DFT results

V<sub>3</sub>Nb<sub>3</sub>Hf<sub>2</sub>S<sub>12</sub> [P1] | HSE06 | average distance between V and its 9 nearest neighbours 2.640 Å